{"formula": "monoclinic GaAlTe3", "sg": "Cc, No. 9", "case": "(010)-oriented surface, 18.9 Å film", "xc": "HSE06 hybrid DFT", "computed electronic band gap [eV]": 1.3}
{"formula": "tetragonal Fe2CoSnN", "sg": "P4/mmm, No. 123", "case": "V_Co^× center, 30-atom cell", "xc": "r2SCAN meta-GGA", "mean outward displacement of first-shell atoms from the defect site [Å]": 0.130, "maximum displacement of a host atom from its unrelaxed position [Å]": 0.130}
{"formula": "triclinic Cd4Zn2S5Te", "sg": "P1, No. 1", "xc": "DFT-LDA", "computed HOMO-LUMO energy gap ΔEHL [eV]": 0.080}
{"formula": "triclinic ordered Cs0.25Rb0.75Se3", "sg": "P1, No. 1", "xc": "evGW@r2SCAN", "computed electronic band gap [eV]": 2.9}
{"formula": "rhombohedral ordered Hg0.6Zn0.4Te", "sg": "R3m, No. 160", "case": "(11-20)-oriented surface, 4.5 Å film", "xc": "SevenNet-0+D3(BJ) (machine-learned potential)", "specific surface energy [J m-2]": 0.2}
{"formula": "monoclinic RuBiO4", "sg": "P21/c, No. 14", "xc": "r2SCAN meta-GGA", "enthalpy of formation [eV/atom]": -1.1}
{"formula": "hexagonal Ta2Nb2MoP5", "sg": "P-6m2, No. 187", "xc": "r2SCAN meta-GGA", "lattice constant a [Å]": 3.307, "c [Å]": 16.46}
{"formula": "orthorhombic Pt3Ni2Al", "sg": "Cmmm, No. 65", "xc": "GGA-PBEsol", "lowest zone-center optical phonon frequency (negative if imaginary) [cm-1]": 65.60}
{"formula": "W4MoS7Se3", "sg": "Cm", "xc": "PET-OMat-S+D3(BJ) (machine-learned potential)", "atomic volume [Å³/atom]": 18}
{"formula": "hexagonal Y5Ir3", "sg": "P63/mcm, No. 193", "xc": "MS-B86bl", "density of electronic states g(E) within roughly 0.4 eV on either side of the Fermi level [states/eV per atom]": 0.685}
{"formula": "tetragonal NdRhSi3", "sg": "I4mm, No. 107", "xc": "PBEsol+U", "net magnetization [μ_B/atom]": 0.6}
{"formula": "tetragonal BaPd4Ge4", "sg": "I4/m, No. 87", "case": "(100)-oriented surface, 8.6 Å film", "xc": "MS-PBEl", "density of electronic states g(E) within roughly 0.2 eV on either side of the Fermi level [states/eV per atom]": 0.348}